Relaxed structures from a DFT study of interstitial H near the interface of amorphous Al2O3 on β-Ga2O3(-201)

They can include metastable forms and reference structures, such as a clean host or a free molecule. Learned potentials proposed many of the starting structures, and made any amorphous part.

A periodic cell (Al96Ga120HO324, charge +1), relaxed in HSE06:
541
Lattice="10.9108 10.5813 0 -10.2616 10.5813 0 0 0 25.3893" pbc="T T T"
Al 0.46 9.951 0.035
Al 0.787 20.529 0.022
Ga -4.609 8.7 0.118
Ga 5.97 8.692 0.102
Ga 3.666 6.671 0.21
Ga 4.005 17.258 0.212
Ga -0.713 2.264 0.347
Ga -0.386 12.868 0.337
Ga 1.679 4.247 0.433
Ga -2.415 10.744 0.439
Ga 8.162 10.733 0.412
Ga 2.011 14.848 0.415
O 3.364 4.87 0.82
O -5.136 6.959 0.78
O 5.438 6.957 0.771
O 3.698 15.452 0.822
O -2.974 9.096 1.037
O 7.598 9.091 1.028
O 0.981 2.682 1.078
O 0.394 5.53 1.072
O -5.825 9.961 1.11
O 4.766 9.959 1.097
O 1.311 13.283 1.076
O 0.718 16.117 1.061
O -2.195 6.144 1.171
O -0.651 11.076 1.198
O 9.917 11.058 1.173
O -6.385 12.499 1.24
O 4.206 12.497 1.235
O -4.06 14.607 1.151
O 6.53 14.601 1.161
O -1.877 16.722 1.156
O 2.613 7.705 1.301
O -0.088 8.516 1.332
O -8.743 10.436 1.319
O 1.85 10.457 1.349
O -3.618 12.024 1.262
O 6.976 12.014 1.269
O 2.938 18.283 1.289
O 0.221 19.086 1.311
O -1.771 3.391 1.419
O -1.441 13.971 1.435
Ga -4.127 5.904 2.014
Ga -3.821 16.479 2.001
Ga -5.937 14.354 2.081
Ga 4.671 14.358 2.076
Ga -1.889 8.046 2.192
Ga -7.373 9.288 2.16
Ga 3.233 9.282 2.156
Ga -8.193 12.194 2.229
Ga 2.42 12.21 2.19
Ga 1.359 17.787 2.234
Ga -1.573 18.625 2.175
Ga 1.038 7.203 2.254
Ga -5.2 11.382 2.413
Ga 5.422 11.374 2.389
Ga -1.206 4.956 2.474
Ga -3.014 13.498 2.464
Ga 7.597 13.489 2.478
Ga -0.901 15.553 2.464
Ga 0.275 10.142 2.648
Ga 0.579 20.704 2.624
O 4.93 5.325 3.112
O -3.465 7.38 3.149
O 7.121 7.364 3.138
O 5.263 15.903 3.118
O 2.753 3.226 3.155
O 3.084 13.798 3.165
O -0.691 6.73 3.265
O -6.951 10.977 3.3
O 3.666 10.959 3.286
O -4.768 13.116 3.333
O 5.824 13.108 3.335
O -0.372 17.311 3.255
O -2.92 4.645 3.361
O 2.071 6.048 3.441
O -6.3 8.195 3.421
O 4.294 8.199 3.436
O 1.488 8.867 3.435
O 9.25 9.464 3.444
O -2.604 15.225 3.359
O 2.399 16.632 3.423
O 1.803 19.423 3.408
O 0.617 1.091 3.479
O -1.318 9.481 3.459
O -4.137 10.263 3.513
O 6.448 10.259 3.528
O 0.974 11.737 3.541
O -0.068 3.941 3.575
O -1.973 12.353 3.595
O 8.643 12.356 3.609
O 0.246 14.546 3.566
Ga 3.785 6.503 3.964
Ga -4.602 8.543 4.014
Ga 6.005 8.525 4.018
Ga 1.976 14.969 4.037
Ga 4.111 17.087 3.952
Ga 1.655 4.37 4.071
Ga -0.325 12.901 4.117
Ga -0.582 2.276 4.151
Ga -2.48 10.687 4.164
Ga 8.117 10.691 4.163
H 1.883 12.272 4.979
Ga -0.826 6.871 5.138
Ga 3.689 10.928 5.12
Ga -0.506 17.463 5.125
Ga -3.018 4.762 5.21
Ga -7.065 11.098 5.158
Ga -4.881 13.222 5.192
Ga 5.708 13.234 5.189
Ga -2.706 15.352 5.204
Ga 1.711 19.531 5.247
Ga 1.375 8.945 5.274
O -1.317 5.2 5.73
O -7.513 9.425 5.745
O -5.362 11.534 5.714
O 5.265 11.537 5.742
O -3.18 13.66 5.744
O -0.995 15.783 5.713
O 1.182 17.848 5.728
O 0.851 7.271 5.751
O 3.079 9.373 5.774
O 2.398 12.181 5.811
O 7.397 13.662 5.755
O 1.503 4.482 5.938
O 3.68 6.587 5.875
O -4.718 8.703 5.9
O 5.875 8.699 5.903
O 1.829 15.02 5.917
O 3.991 17.172 5.864
O -0.711 2.385 6.001
O -4.168 5.955 5.95
O -1.976 8.044 5.953
O 0.209 10.158 6.018
O -2.567 10.84 6.006
O 8.026 10.83 6.006
O -8.192 12.286 5.978
O -0.358 12.957 5.985
O -6.026 14.408 5.957
O 4.548 14.41 5.957
O -3.845 16.536 5.962
O -1.643 18.628 5.959
O 0.544 20.736 5.996
Ga -6.483 8.355 6.945
Ga 5.192 15.972 6.94
Ga 0.509 1.131 6.993
Ga 2.683 3.244 6.981
Ga -0.296 4.136 6.995
Ga 4.86 5.364 6.955
Ga 1.903 6.216 6.965
Ga -3.533 7.483 6.963
Ga 7.068 7.477 6.97
Ga 4.117 8.309 6.971
Ga -1.371 9.563 6.993
Ga 9.249 9.58 6.995
Ga -4.336 10.48 6.98
Ga 6.291 10.463 7.004
Ga -2.178 12.609 7.021
Ga 8.437 12.604 7.019
Ga 3.019 13.911 7.026
Ga 0.025 14.719 6.962
Ga 2.227 16.832 6.958
Ga 0.742 11.681 7.084
O 0.919 2.9 7.999
O -1.863 3.573 8.007
O 3.111 5.017 7.996
O 0.345 5.657 8.001
O -5.311 7.123 7.976
O 5.292 7.112 7.992
O 2.528 7.766 7.962
O -3.128 9.228 7.994
O 7.472 9.216 8.004
O -5.873 9.893 7.977
O 4.721 9.884 7.967
O -0.964 11.364 8.028
O 9.645 11.354 8.01
O -3.725 12.027 8.003
O 6.872 12.024 8.008
O 1.28 13.436 7.961
O -1.517 14.146 7.998
O 3.424 15.613 7.994
O 0.681 16.222 7.982
O 2.852 18.366 7.95
O 4.038 12.739 8.144
O -2.502 6.416 8.217
O -0.314 8.516 8.224
O -8.714 10.639 8.223
O 1.886 10.628 8.191
O -6.535 12.765 8.216
O -4.352 14.887 8.215
O 6.21 14.894 8.208
O -2.157 16.987 8.214
O 0.024 19.084 8.219
Ga -3.016 4.755 8.806
Ga -0.81 6.84 8.799
Ga 1.385 8.944 8.779
Ga -7.021 11.085 8.773
Ga 3.576 11.065 8.771
Ga -4.862 13.225 8.805
Ga 5.717 13.219 8.777
Ga -2.672 15.331 8.811
Ga -0.469 17.413 8.797
Ga 1.711 19.542 8.783
Ga -5.409 7.251 9.849
Ga 0.796 3.037 9.862
Ga 2.986 5.144 9.868
Ga 5.183 7.24 9.864
Ga -3.237 9.357 9.864
Ga 7.362 9.35 9.872
Ga -1.071 11.484 9.897
Ga 9.529 11.485 9.869
Ga 1.125 13.614 9.851
Ga 3.313 15.734 9.879
O 0.315 1.35 10.405
O 2.496 3.462 10.405
O 4.681 5.573 10.433
O -3.717 7.676 10.416
O 6.876 7.67 10.42
O -1.543 9.795 10.411
O 9.053 9.797 10.411
O 0.646 11.922 10.374
O 2.833 14.034 10.365
O 5.009 16.161 10.422
O -0.365 4.231 10.635
O -6.574 8.432 10.624
O 4.016 8.43 10.624
O 1.268 9.086 10.63
O -4.393 10.566 10.619
O 6.194 10.557 10.614
O -7.133 11.211 10.631
O 3.456 11.208 10.616
O -2.224 12.69 10.642
O 8.369 12.683 10.637
O 5.615 13.335 10.637
O -0.033 14.806 10.621
O 1.59 19.664 10.638
O -3.112 4.883 10.671
O 1.835 6.332 10.672
O -0.911 6.983 10.662
O -4.962 13.346 10.663
O -2.776 15.464 10.673
O 2.159 16.916 10.668
O -0.58 17.558 10.659
Ga -5.941 9.979 11.632
Ga 4.65 9.975 11.632
Ga -8.905 10.859 11.636
Ga 1.682 10.854 11.628
Ga 6.81 12.101 11.643
Ga -1.916 3.65 11.657
Ga 0.262 5.758 11.688
Ga -2.693 6.628 11.717
Ga 2.461 7.866 11.669
Ga -0.499 8.728 11.673
Ga -3.783 12.105 11.661
Ga -6.728 12.989 11.672
Ga 3.865 12.987 11.659
Ga -1.59 14.235 11.664
Ga -4.56 15.104 11.72
Ga 6.03 15.109 11.71
Ga 0.588 16.34 11.689
Ga -2.364 17.205 11.716
Ga 2.785 18.453 11.672
Ga -0.169 19.312 11.672
O 0.114 10.296 12.607
O -8.28 12.392 12.633
O 2.305 12.396 12.609
O 4.446 14.543 12.64
O 0.442 20.87 12.622
O -4.265 6.069 12.695
O -2.063 8.177 12.658
O -7.708 9.608 12.671
O 2.879 9.611 12.665
O -5.528 11.752 12.72
O 5.057 11.751 12.711
O -3.329 13.878 12.742
O 7.249 13.875 12.731
O -6.138 14.541 12.662
O -3.937 16.648 12.696
O -1.734 18.755 12.654
O -0.873 2.577 12.833
O -1.467 5.416 12.771
O 0.686 7.542 12.787
O -4.9 8.909 12.835
O 5.69 8.905 12.834
O -2.737 11.024 12.839
O 7.847 11.022 12.834
O -0.54 13.153 12.824
O 1.631 15.251 12.844
O -1.134 15.991 12.77
O 1.012 18.116 12.788
O 1.299 4.676 12.856
O 3.468 6.842 12.953
O 3.793 17.421 12.95
Ga 0.819 3 13.394
Ga 7.371 9.349 13.419
Ga -3.219 9.352 13.422
Ga -1.043 11.482 13.357
Ga 9.542 11.481 13.352
Ga 1.149 13.579 13.392
Ga 2.965 5.149 13.462
Ga -5.423 7.271 13.47
Ga 5.165 7.268 13.47
Ga 3.293 15.729 13.459
Al -7.791 9.731 14.442
Al 2.796 9.73 14.438
Al -5.591 11.789 14.527
Al 4.997 11.787 14.52
Al -3.371 13.959 14.543
Al 7.215 13.958 14.534
Al -1.442 5.493 14.598
Al 0.561 7.644 14.606
Al -1.115 16.073 14.599
Al 0.888 18.225 14.606
O -6.134 10.149 14.94
O 4.453 10.148 14.934
O -3.962 12.337 14.998
O 6.625 12.337 14.993
O -2.038 3.873 15.069
O 0.192 5.976 15.114
O -8.964 10.824 15.145
O 1.624 10.825 15.138
O -1.709 14.453 15.068
O 0.52 16.554 15.112
O 0.737 2.905 15.218
O 2.163 8.238 15.159
O -1.173 11.561 15.188
O 9.411 11.559 15.186
O 1.065 13.485 15.214
O -4.59 15.109 15.213
O 5.995 15.107 15.208
O 2.49 18.818 15.161
O 2.88 5.04 15.267
O -2.567 6.674 15.316
O -5.239 7.371 15.312
O 5.348 7.372 15.311
O -3.317 9.49 15.26
O 7.27 9.489 15.256
O 3.206 15.617 15.262
O -2.24 17.254 15.314
O -0.6 8.758 15.403
O -6.733 12.887 15.364
O 3.855 12.885 15.357
O -0.274 19.337 15.402
Al -4.145 6.065 15.916
Al -3.818 16.649 15.919
Al -8.406 12.29 16.009
Al 2.182 12.288 16.007
Al -2.954 11.258 16.12
Al 7.636 11.256 16.114
Al -6.199 14.477 16.109
Al 4.389 14.474 16.107
Al -0.939 2.732 16.212
Al -5.018 9.053 16.169
Al 5.569 9.053 16.166
Al -0.088 10.356 16.179
Al 10.501 10.356 16.174
Al -0.614 13.312 16.212
Al -2.128 8.296 16.43
Al 8.461 8.298 16.43
Al 1.368 5.162 16.452
Al 1.694 15.742 16.451
Al 2.338 8.317 16.965
Al 2.663 18.897 16.967
O 0.11 1.373 17.121
O -4.621 10.709 17.057
O 5.966 10.708 17.053
O 0.436 11.954 17.121
O -2.288 12.846 17.056
O 8.299 12.843 17.058
O -0.094 4.173 17.183
O -1.867 10.211 17.242
O 8.72 10.208 17.237
O 0.232 14.752 17.181
O 1.502 6.792 17.345
O -3.833 8.084 17.342
O 6.754 8.082 17.338
O -6.636 9.047 17.256
O 3.95 9.048 17.252
O 1.828 17.37 17.344
O 2.663 4.19 17.436
O -3.658 5.251 17.392
O 2.99 14.771 17.433
O -3.33 15.832 17.392
O 1.039 9.462 17.452
O -7.658 11.611 17.545
O 2.93 11.612 17.543
O 1.363 20.041 17.453
O -1.279 7.195 17.707
O -5.164 14.103 17.672
O 5.422 14.102 17.669
O -0.953 17.776 17.706
Al -6.17 10.718 17.913
Al 4.419 10.719 17.91
Al -3.285 13.987 18.082
Al 7.302 13.987 18.081
Al -9.185 11.009 18.283
Al 1.404 11.01 18.284
Al -2.383 5.949 18.361
Al -2.056 16.529 18.36
Al 3.818 4.121 18.732
Al 0.325 7.421 18.69
Al 4.144 14.704 18.73
Al 0.651 18.002 18.688
Al -2.474 11.115 18.825
Al 8.115 11.119 18.818
Al -0.37 4.11 18.914
Al -0.046 14.689 18.912
O -2.121 4.259 18.971
O -1.796 14.84 18.972
Al -3.959 8.271 19.114
Al 6.629 8.272 19.111
O -3.637 12.497 19.163
O 6.949 12.498 19.162
O 0.112 5.75 19.558
O 2.106 7.91 19.626
O 0.434 16.329 19.555
O 2.431 18.491 19.623
O 4.173 5.566 19.671
O -3.108 6.805 19.724
O -5.662 8.343 19.714
O 4.924 8.343 19.71
O -3.043 9.63 19.712
O 7.545 9.632 19.705
O -5.896 11.025 19.662
O 4.69 11.026 19.66
O 4.499 16.148 19.67
O -2.784 17.386 19.72
O 0.455 2.879 19.862
O -0.283 8.586 19.923
O -1.133 11.266 19.906
O 9.458 11.268 19.897
O 0.777 13.457 19.86
O 0.044 19.168 19.92
O -9.104 10.761 19.953
O 1.479 10.76 19.954
O -6.78 13.523 20.003
O 3.807 13.524 20
Al 3.609 7.18 20.118
Al 3.933 17.762 20.12
Al -5.048 12.647 20.275
Al 5.539 12.649 20.274
Al 1.931 3.072 20.818
Al 1.231 9.107 20.841
Al -6.175 9.715 20.793
Al 4.409 9.715 20.789
Al 2.256 13.649 20.813
Al 1.556 19.691 20.838
Al -0.066 1.279 20.901
Al -1.528 9.603 20.867
Al 9.059 9.605 20.86
Al 0.257 11.857 20.904
O -4.459 14.299 20.974
O 6.131 14.302 20.972
Al 5.025 5.3 21.343
Al 0.321 5.824 21.305
Al 5.353 15.883 21.342
Al 0.644 16.4 21.302
Al -2.602 6.497 21.397
Al -2.279 17.075 21.392
O 1.659 4.663 21.669
O 1.984 15.24 21.663
O -1.35 5.24 21.84
O -6.497 6.864 21.804
O 4.09 6.867 21.802
O -7.675 9.428 21.763
O 2.911 9.431 21.763
O -1.027 15.816 21.841
O -1.938 8.03 21.922
O 0.011 10.241 21.925
O -1.615 18.61 21.913
O 0.335 20.824 21.919
O 1.562 1.831 21.955
O 0.903 7.322 22.006
O -4.856 12.053 21.972
O 5.729 12.058 21.972
O 1.885 12.41 21.952
O 1.227 17.896 22.001
O -4.18 6.245 22.08
O 6.405 6.242 22.076
O -5.055 9.322 22.089
O 5.533 9.324 22.082
O -1.099 2.211 22.244
O -0.775 12.788 22.249
O -2.444 10.525 22.348
O 8.143 10.533 22.332
Al 6.481 10.65 22.743
O 4.283 4.412 22.768
Al -5.106 7.648 22.824
Al 5.48 7.649 22.816
Al -4.109 10.648 22.754
Al -4.664 13.715 22.757
Al 5.929 13.719 22.757
O 4.612 14.993 22.767
Al -1.7 3.74 22.902
Al -1.381 14.315 22.901
Al 2.642 4.767 23.166
Al -0.998 11.225 23.218
Al 9.588 11.227 23.209
Al 2.97 15.348 23.156
O -3.398 3.701 23.491
Al 3.101 9.416 23.55
O -3.078 14.273 23.492
Al -7.486 9.412 23.551
Al 1.728 1.726 23.675
Al 0.973 7.382 23.735
Al -1.964 8.319 23.664
Al 2.053 12.309 23.672
Al 1.297 17.954 23.729
Al -1.639 18.892 23.654
O -3.67 7.982 23.988
O 6.916 7.978 23.979
O 2.047 3.417 24.147
O -7.22 11.115 24.102
O 3.369 11.12 24.101
O 2.377 13.997 24.141
O 2.191 6.142 24.217
O -0.725 7.062 24.247
O -6.327 8.155 24.188
O 4.264 8.165 24.184
O 2.508 16.709 24.217
O -0.404 17.633 24.233
O 1.529 8.96 24.276
O 1.849 19.533 24.262
O 0.232 1.033 24.36
O -0.849 4.161 24.416
O -1.166 9.74 24.423
O 9.413 9.735 24.406
O 0.561 11.618 24.37
O -5.004 12.998 24.404
O 5.593 13.005 24.408
O -0.528 14.729 24.421
O -4.408 10.501 24.505
O 6.187 10.505 24.497
O -2.003 12.259 24.696
O 8.578 12.261 24.688
Al -5.785 11.555 25.143
Al 4.809 11.56 25.13
Al -3.457 13.455 25.138
Al 7.143 13.467 25.139
Al -1.007 5.675 25.297
Al -0.684 16.253 25.289
